Calculated properties

RuCl₃* → RuCl₂* + Cl* on Ru(0001)
functional: r2SCAN+rVV10//rev-vdW-DF2
remark: the same calculation in rev-vdW-DF2 missed its lab check; no saddle, as the path falls straight to the products; the top lies below the separated reactants or products
energy barrier of the proposed pathway from the adsorbed reactant: -0.12 eV

indium gallium zinc oxide (R3m), Nb_In defect
functional: r2SCAN with HSE06 band edges + a polaron self-interaction correction
zero-phonon line (ZPL) for hole capture at q = +1: 2.54 eV
d_FC (hole capture, initial charge state +1): 0.79 eV
average phonon energy for hole capture in charge state +1: 69 meV
Huang–Rhys factor (lower bound) for hole capture in the +1 charge state: 11.5
classical barrier for nonradiative hole capture in charge state +1: 0.97 eV
luminescence band width at 300 K for capture of a hole by the defect with charge +1: 0.59 eV

polar orthorhombic Hf₀.₅Zr₀.₅O₂ with Ge substituting for 6.25% of the cations, fully relaxed, single Hf₁₅Zr₁₅Ge₂O₆₄ SQS
functional: HSE06 hybrid DFT
remark: not checked against measurements
calculated energy band gap (counting any defect levels): 5.64 eV

polar orthorhombic (Pca21) Hf0.5Zr0.5O2 with La on 3.12% of the cation sites, Ga on 3.12% of the cation sites and compensating vacancies on 1.56% of the O sites, stress-free, one quasi-random Hf15Zr15LaGaO63 cell, lowest unconstrained path found for polarization reversal in 32 formula units
functional: HSE06 on r2SCAN+rVV10 geometries
remark: not checked against measurements; the saddle is unconfirmed
ΔE_sw (switching barrier): 21.6 meV per formula unit

monoclinic hafnia, Vac_Hf–Hᵢ center, charge-state-specific ground-state geometry
functional: HSE06 hybrid DFT
remark: not checked against measurements
formation energy relative to the unstrained crystal at -1.5% hydrostatic volume strain, charge -1, Fermi energy at the valence band edge: 33 meV
formation energy relative to the unstrained crystal at +1.5% hydrostatic volume strain, charge -1, Fermi energy at the valence band edge: -12 meV
E_form(ε_biax = -2%) − E_form(ε_biax = 0), (001) plane, q = -1, E_F = E_V: 26 meV
E_form(ε_biax = +2%) − E_form(ε_biax = 0), (001) plane, q = -1, E_F = E_V: -169 meV
strain-induced shift in formation energy for charge state q = -1 with E_F at the valence band maximum, uniaxial stress along [100], ε = +1%: -65 meV

gaseous RhCl3, name: rhodium trichloride
functional: r2SCAN-D4//ωB97X-D3(BJ)
remark: not checked against measurements; a ground state's spin is unsure; not a one-electron transition, so may not be a spectrum's first strong band
vertical detachment energy (VDE) of the anion: 4.15 eV

amorphous SiO₂ surface bearing 4.1 OH groups per nm², reaction O-H* + Hf(MeCp)2Me(OMe) → O-Hf(MeCp)2(OMe)* + CH4 (Hf(MeCp)2Me(OMe) = methoxo(methyl)bis(methylcyclopentadienyl)hafnium) at a full inhibitor layer of butylphosphonic acid (bound by BuPO3H2 + OH* → PC4H10O3* + H2O; 3.4 per nm²), less one molecule per cell,, 1.45 nm² supercell
functional: HSE06-D3(BJ)//r2SCAN+rVV10
remark: not checked against measurements; a spectator ligand has slipped on or left its metal; one patch of a glass that a learned potential made; the slab has a lower form
energy of the transition state with respect to the separated reactants: 0.55 eV
energy barrier with respect to the adsorbed state: 1.55 eV
ΔE‡ shift of the TS level by the inhibitor (inhibited − uninhibited, best site on each): 1.35 eV
reaction energy to the adsorbed products, relative to the separated reactants: -0.94 eV
ΔE_r for non-interacting reactants going to non-interacting products: -1.11 eV

amorphous 5:1:3 indium-gallium-zinc oxide, O atom (bonded to 1 In, 1 Ga and 1 Zn; to 1 In, 1 Ga and 2 Zn without the defect; 3.19 Å from the defect) at an O vacancy holding one H (charge +1; as H on metal; the missing O was bonded to 2 In and 2 Zn; nearest metals Zn at 1.7 Å, In at 2.5 Å, In at 2.7 Å, Zn at 2.8 Å and Ga at 3.1 Å)
functional: r2SCAN meta-GGA
remark: not checked against measurements; a learned potential made the glass; includes a lasting rearrangement of the glass; without the cell's charged background, about 0.2 eV higher per unit of positive charge; with the core hole its sign may differ
O 1s binding energy shift in the initial-state approximation, relative to the O mean in the pristine film: 0.20 eV
initial-state contribution to the O 1s binding energy shift, referenced to the same atom with no defect present: -0.45 eV

amorphous 3:1:2 indium-gallium-zinc oxide, Zn atom (bonded to 4 O; 3.43 Å from the defect) at interstitial H (charge -1; as H on metal; nearest metals In at 1.8 Å, In at 2.0 Å, In at 2.8 Å, In at 3.0 Å and In at 3.4 Å)
functional: HSE06 on r2SCAN geometries
remark: such values missed their lab check; a learned potential made the glass; usually not the lowest form at this charge; includes a lasting rearrangement of the glass
⁶⁷Zn quadrupolar coupling constant C_Q: 13.4 MHz

bare Mo(110) surface, inhibitor layer of pyrrole (bound by pyrrole → C4H4N* + ½ H2), 1.54 nm² supercell
functional: r2SCAN+rVV10
remark: this method missed its lab check on layers' densities and losses
reaction energy per newly adsorbed molecule as the surface density rises from 0 to 0.7 molecules/nm²: -2.15 eV
reaction energy per newly adsorbed molecule as the surface density rises from 0.7 to 1.3 molecules/nm²: -2.20 eV
reaction energy per newly adsorbed molecule as the surface density rises from 1.3 to 2 molecules/nm²: -2.19 eV
reaction energy per newly adsorbed molecule as the surface density rises from 2 to 2.6 molecules/nm²: -2.08 eV
reaction energy per newly adsorbed molecule as the surface density rises from 2.6 to 3.3 molecules/nm²: -1.48 eV
reaction energy per newly adsorbed molecule as the surface density rises from 3.3 to 3.9 molecules/nm²: -0.56 eV

Si₀.₅Ge₀.₅(100)-2×1 surface with one hydrogen atom bonded to each end of every dimer, reaction Si-H* + Ru(tmm)(CO)3 → Si-Ru(CO)3(tmm·H)* (Ru(tmm)(CO)3 = tricarbonyl(trimethylenemethane)ruthenium), 1.22 nm² supercell
functional: r2SCAN+rVV10
remark: not checked against measurements; one random arrangement of the alloy
reaction energy to the adsorbed products, relative to the separated reactants: -0.84 eV

the gas-phase dissociation RhF3 → RhF2 + F
functional: CCSD(T)//ωB97X-D3(BJ)
remark: not checked against measurements
bond strength (BDE, 0 K): 2.51 eV

wurtzite GaN (P63mc), vacancy of Ga, net spin 1 μB at charge -2 and 0 μB at charge -3
functional: HISS
remark: from an extrapolated curve; such barriers missed their lab check, and real ones can be far lower
classical hole capture barrier at charge -3 from the configuration coordinate diagram: 1.60 eV

2×1 reconstruction of Ge(100) with one H at each end of every dimer, ordered monolayer of the alkene C8H8 (Ge-H* + R-CH=CH2 → Ge-CH2CH2R*, R = phenyl), areal density 3.13 nm⁻², 2-molecule supercell
functional: rev-vdW-DF2
remark: not checked against measurements
per-molecule reaction energy ΔE_r (from the uncoated surface and gaseous reactant, ΔE_r < 0 favorable): -1.47 eV
monolayer formation energy per unit area from the uncoated surface and the gas (negative if favourable): -4.6 eV/nm²

wet-etch step in which HF in water breaks the Si-O bond of the SiO₂ cluster model Si(OSiH₃)(OH)₂-OSiH₃, 1 further explicit water, etchant at 1 mol/L, associative path
functional: ωB97M-V/SMD//B3LYP-D4
remark: this method missed its lab check
gas-phase electronic contribution to the activation free energy at 25 °C: 19.4 kJ/mol
ΔΔG‡_solv (continuum model, 25 °C): -0.7 kJ/mol
ZPE correction to the activation free energy at 25 °C: 8.3 kJ/mol
thermal enthalpy term in the activation free energy at 25 °C: -4.1 kJ/mol
activation entropy term −TΔS‡ at 25 °C: 54.7 kJ/mol

the gas-phase dissociative electron attachment e⁻ + C6F12O → (CF3)2CFCO + C2F5⁻, parent molecule: perfluoro(2-methyl-3-pentanone)
functional: B2GP-PLYP-D3(BJ)//ωB97X-D3(BJ)
remark: not checked against measurements
reaction threshold energy from thermochemistry at 0 K: 1.37 eV

the reaction (CH3)2NNH2* → N(CH3)2* + NH2* on Mo/N-terminated β-Mo2N(001)
functional: optB88-vdW//rev-vdW-DF2
remark: not checked against measurements
reaction energy at infinite separation of the adsorbed species: -1.86 eV

gaseous PbCl4, name: lead tetrachloride
functional: r2SCAN-D4//ωB97X-D3(BJ)
remark: not checked against measurements
vertical ionization potential: 11.18 eV
adiabatic ionisation potential (AIP): 10.81 eV
electron affinity (vertical): 2.87 eV
EA_ad: 3.94 eV
vertical detachment energy (VDE) of the anion: 4.35 eV

SnF₄(001) surface, reaction Sn(py)* + 4 F* → Sn vacancy + SnF4(py)(g) (py = pyridine) at a top Sn atom (originally bonded to 6 F), 1.65 nm² surface cell
functional: rev-vdW-DF2//r2SCAN+rVV10
remark: not checked against measurements
desorption energy of the etching product: 3.97 eV

WO₂Cl₂* + SiH₃* → WO₂Cl* + SiH₃Cl* on W(110)
functional: harmonic transition-state theory on rev-vdW-DF2
remark: this method missed its lab check on barriers; a pose with a barely broken bond is lower
log10 of the forward rate coefficient in s⁻¹ per surface site at 200 °C, for unit coverages of the reactants: 1.1
log10 of the forward rate coefficient in s⁻¹ per surface site at 300 °C, for unit coverages of the reactants: 3.2
log10 of the forward rate coefficient in s⁻¹ per surface site at 400 °C, for unit coverages of the reactants: 4.7

β-gallium(III) oxide, W_Ga defect, Ga site in a shell of 6 O, mean radius 2.00 Å, charge states +3 and +2 with net moments of 0 μB and 1 μB respectively
functional: r2SCAN meta-GGA
remark: this method missed its lab check
trap level E_t − E_v (3+/2+): 1.26 eV
trap depth E_c − E_t (3+/2+): 1.76 eV

dinickel silicide (Pnma), Cᵢ defect, in 1 bar CH₄ + 1 bar H₂, provided no compound precipitates
functional: r2SCAN meta-GGA
remark: not checked against measurements
base-10 logarithm of the solid solubility of carbon at 100 °C in atoms per matrix atom: -46.2
base-10 logarithm of the solid solubility of carbon at 400 °C in atoms per matrix atom: -23.5
base-10 logarithm of the solid solubility of carbon at 800 °C in atoms per matrix atom: -12.8

monoclinic (P21/c) HfO2 with La on 12.5% of the cation sites and compensating vacancies on 3.12% of the O sites, stress-free, one quasi-random Hf28La4O62 cell
functional: DFT-LDA
mean static dielectric constant at fixed strain: 18.4
lowest principal low-frequency permittivity at constant strain, electronic plus ionic: 15.9
intermediate principal component of the static permittivity tensor (clamped): 18.9
largest principal static relative permittivity ε^S: 20.5

undercoordinated Si site (one dangling bond, three bonds to Si) occupied by B instead of Si near the interface between a film of HfO₂ and its Si(001) substrate, 0.6 Å deep in Si, interface 1, top HfO₂/Si(001) interface
functional: HSE06 hybrid DFT
remark: one site in one model; not checked against measurements
passivation reaction energy (negative if exothermic) exchanging atoms with α-rhombohedral B and Si (Fermi level at mid-gap of Si): 0.64 eV

wurtzite ZnO (P63mc), Li on Zn's site, charge -1
functional: GGA-PBEsol
minimum principal value of the onsite force-constant tensor Φ_ii of the lithium atom: 4.4 eV/Å²
intermediate principal value of the onsite force-constant tensor Φ_ii of the lithium atom: 4.7 eV/Å²
largest eigenvalue of the on-site force-constant matrix of Li: 4.7 eV/Å²

clean NiSi(010) facet (space group No. 62 in the Pnma setting, shortest lattice vector b), reaction aniline → C6H6N* + H* (by C-H scission), surface cell area 1.13 nm², p = 10 Pa
functional: transition-state theory on optB88-vdW//r2SCAN+rVV10
remark: r2SCAN+rVV10 missed its lab check on sticking probabilities; the slab has a lower form; with estimated vibrations
base-10 logarithm of the unimolecular rate constant from the adsorbed state in s⁻¹ at 250 °C: 3.4

amorphous Ta₂O₅ surface bearing 4.7 OH groups per nm², tetrakis(dimethylamido)hafnium adsorbed, surface cell area 1.27 nm², p = 10 Pa
functional: transition-state theory on HSE06-D3(BJ)//r2SCAN+rVV10
remark: not checked against measurements; one patch of a glass that a learned potential made; the slab has a lower form
log10 of the fractional coverage of physisorbed or chemisorbed intact molecules in equilibrium with the gas at 250 °C, not counting reactions: -0.1

IrAl (Pm-3m), self-supporting film (orientation (110), thickness 0.64 nm), 3-atomic-layer slab, ordered F adsorption on the top side at a coverage of 7.9 × 10¹⁴ atoms/cm², conduction along [001] at 300 K
functional: r2SCAN meta-GGA
remark: not checked against measurements
width-normalized ballistic conductance: 7.06 G₀/nm
Sharvin conductance per unit cross section G_Sh/A: 0.862 ×10¹⁵ S/m²
specific ballistic conductance (G/A) divided by its bulk value: 2.67
conductivity relative to bulk at the same constant relaxation time: 2.35
G_bal/G_bal,clean along the same crystal direction: 0.806

dimerized Si(100) (2×1) with a monolayer of F, one on each dimer atom, surface F atom (bonded to In of the adsorbate; 1.1 Å below the adsorbate-free surface's top heavy atom) beside reacted InMe3 (split into C2H6FIn (with F from the slab, with no bond to the surface) and CH3 (on Si)), at a coverage of 0.85/nm²
functional: PBEsol ΔSCF on r2SCAN+rVV10 geometries
remark: its lab check passed, but had no case like this; other products may be lower
F 1s core ionization energy (relative to the vacuum level of the surface with no adsorbate, calibrated using one experimental peak): 689.34 eV

amorphous 2:1:2 indium-gallium-zinc oxide, O atom (neighbours Ga at 1.89 Å (which has 3 O), Zn at 2.04 Å (4 O), In at 2.13 Å (4 O), In at 2.46 Å (6 O); 2.41 Å from the defect) at an O vacancy (charge +1; the missing O was bonded to 1 In, 1 Ga and 1 Zn; nearest metals Ga at 1.8 Å, Zn at 1.9 Å, In at 2.4 Å, Zn at 3.3 Å and Zn at 3.4 Å)
functional: HSE06 on r2SCAN geometries
remark: a learned potential made the glass; this form is never the stable one in HSE06
spin-up minus spin-down s-electron count in the atomic PAW sphere: 0.005 electrons
p spin population ρ_p inside the atom's PAW sphere: 0.059 electrons

a-Si₃N₄ with 4.3 NH₂/nm² and 4.3 NH/nm², etch step (*N)3Si(OH) + H2O(g) → (*N)2Si(OH)2 + *NH (H2O breaking the Si-N back bond, with a neighbouring group of the surface as the proton's relay), Si site, starting coordination 1 O (1.65 Å) + 3 N (1.74, 1.75, 1.77 Å), rupture of the 1.75 Å bond, lateral cell area 1.16 nm²
functional: r2SCAN+rVV10
remark: not checked against measurements; one patch of a glass that a learned potential made; one site of one small amorphous model; the surface is metastable, as it has a lower form
adsorption energy E_ads before reaction (negative = exothermic): -0.60 eV
reaction energy ΔE at the best site identified (product minus isolated reactants): -0.81 eV

the gas-phase dissociation CoCl2(NH2)⁻ → CoCl(NH2)⁻ + Cl
functional: ωB97M-V//ωB97X-D3(BJ)
remark: not checked against measurements
ΔE_diss(0 K): 4.01 eV